Calculated properties

WCr3O8 [Cmmm], -0.8% biaxial strain in the (001) plane by PBE → magnetic moment 0.66 μB/atom